tetragonal intermetallic TiMnFe2Co4 [I4/mmm] / r2SCAN / magnetic moment 1.85 Bohr magnetons per atom
tetragonal TlSr2TaO6 (thallium strontium tantalum oxide) [I4/m] / r2SCAN / magnetic moment 0.00 Bohr magnetons per atom